Calculations on CaYGaGeO6 (space group I41/a) with r²SCAN+rVV10 yield a calculated bandgap energy of 3.99 eV.
With r²SCAN+rVV10, we obtain for KY3Te4 (space group R-3m) a calculated bandgap energy of 0.00 eV.